Computed values

GLLB-SC gives a sheet of Sn3Ge5S4Se4 (Pm) (2 layers) a hole mass (harmonic mean over directions) of 0.522 m_e. GGA-PBE predicts that the (100) IrTiO4 surface (Cmmm) (9.5 Å film) has a work function of 5.83 eV. PBE+D3 predicts that the (0001) α-quartz germanium dioxide surface (7.6 Å film) has an electron affinity of 5.28 eV. PBE+D3(BJ) predicts that Bi_S in MoNbSe2S2 (P-6m2) (25% Bi) has a density of states within about 0.4 eV of the Fermi level of 0.518 states/eV per atom. LDA gives 2H-tin disulfide a mean electron mass of 0.35 m_e. GGA-PBE predicts that FeLaBi2O6 (R3) (remark: doubtful) has a calculated band gap of 1.15 eV. GGA-PBEsol gives the (100) Ir2LaSi2 surface (I4/mmm) (8.3 Å film) (remark: doubtful: it includes the strain energy of another functional's geometry) a surface energy of 1.88 J/m2. GGA-PBE predicts that the (11-20) Ca3SSe2 surface (P-6m2) (4.1 Å film) has an ionization energy of 5.35 eV. Measurements on bulk Li3Sb (β, Fm-3m) find a band gap of 1.25 eV. HSE06@PBE predicts that the (110) surface of Li3Sb (lithium antimonide) (Fm-3m) (11.5 Å film) has a calculated band gap of 1.40 eV. r²SCAN predicts that the (010) WGeSi surface (Cmcm) (8.1 Å film) has a calculated band gap of 0.00 eV. PET-OMat-S (machine-learned potential) predicts that the (111) surface of Fe3Ge (Pm-3m) (6.2 Å film) has a surface energy of 1.61 J/m2. LDA predicts that As_P (site 4 of 5) in AlGa4P5 (Cm) (1 in 15) has a substitution energy of 0.32 eV. Experiment gives bulk TiO2 (rutile, P42/mnm) a band gap of 3.0 eV. GGA-PBE predicts that the (110) rutile titanium dioxide surface (P42/mnm) (6.4 Å film) has a calculated band gap of 2.43 eV. GGA-PBE predicts that neutral V_Ge in GeSnO4 (P21/c) (36-atom cell, from the pure elements) has a defect formation energy of 11.17 eV. GGA-PBEsol predicts that the (101) ThCr2Si2-type Co2SrP2 surface (I4/mmm) (3.5 Å film) has a net moment of 0.34 μB/atom. r²SCAN+rVV10 predicts that a two-dimensional structure of SbOBr (antimony oxybromide) (P4/nmm) (1 layer) has an ionization energy of 7.01 eV. HSEsol predicts that the (10-10) hexagonal H4NF surface (3.8 Å film) has a calculated smallest direct gap of 7.417 eV. GGA-PBEsol predicts that neutral Mo_Ni in NiPtMo (Imm2) (27-atom cell) has a mean outward shift of the defect site's first shell of neighbours of 0.016 Å and a largest shift of a host atom of 0.047 Å. GGA-PBE gives SiGeC4N8 (P-43m) (remark: doubtful: the cell and its end members may not have kept one structure) an energy of mixing from SiC2N4 and GeC2N4 in the Pn-3m structure of -0.133 meV/atom. r²SCAN predicts that WSiC2 (P63mc) has an energy of formation of 0.24 eV/atom. HSE06@PBE gives the (110) zinc-blende SiGe surface (F-43m) (7.9 Å film, hydrogen-capped) a calculated smallest direct gap of 1.845 eV. GGA-PBE gives CsK2RbI2Br2 (I-4m2) a bulk modulus of 10 GPa. LDA gives Cu_Zn in ZnNaAs (P4/nmm) (1 in 8) (remark: doubtful: it includes the strain energy of another functional's geometry) a substitution energy of 0.29 eV. LDA predicts that a vanadium-for-sulfur substitution in thenardite (sodium sulfate) (25% V) has a net spin moment of the cell of 1 μB and a largest spin moment on one atom of 0.140 μB. HSE06@PBE predicts that the (100) surface of Li2GeO3 (lithium metagermanate) (Cmc21) (14.4 Å film) has an ionization energy of 7.58 eV. GGA-PBEsol predicts that neutral Na_i in Nb2LiNaO6 (R3) (40-atom cell) has a calculated widest gap near the Fermi level of 3.799 eV and a calculated gap between filled and empty levels of 0.000 eV. GGA-PBE gives the (101) surface of LaRu2P2 (I4/mmm) (7.5 Å film) a density of states within about 0.2 eV of the Fermi level of 0.749 states/eV per atom. EAM (force field) gives TiW6 (C2/m) a shear modulus (Hill average) of 133.7 GPa, a Young's modulus (Hill average) of 342.2 GPa, a Poisson's ratio (Hill average) of 0.280, a longitudinal speed of sound in a polycrystal of 5.080 km/s, a transverse speed of sound in a polycrystal of 2.811 km/s and an elastic Debye temperature of 369.0 K. As measured, ZrSiO4 (zircon, I41/amd) has a formation enthalpy of -2033.4 kJ/mol. GGA-PBE gives reidite (ZrSiO4) (I41/a) an energy of formation of -3.05 eV/atom. revPBE predicts that HgPb2SnSeTe3 (Pm) (remark: doubtful: it includes the strain energy of another functional's geometry) has an energy of mixing from Pb3HgSeTe3 and Sn3HgSeTe3 in the Amm2 structure of 3.420 meV/atom. r²SCAN+D3(BJ) gives the (10-10) VSc2N3 surface (P-3m1) (5.3 Å film) a surface energy of 2.91 J/m2. GGA-PBEsol gives neutral V_Pb in rock-salt lead telluride (32-atom cell, Te-rich) a defect formation energy of 1.47 eV.